Simulation summary

a single Mo adatom on 1.5% biaxially tensile-strained Cu(110) was studied in transition-state theory on RPBE with r²SCAN+rVV10's prefactor (remark: not checked against measurements; the adatom is metastable, as it's lower once it enters or rearranges the surface; only a scale, as the barrier is under 3 kT), where its site-to-site jump frequency per path along the easiest direction at 400 °C equals 1.1e+11 s⁻¹.